Computed values

With HSE06, we obtain for K2(HCO3)F·H2O (space group P21/m) a calculated band gap of 6.82 eV.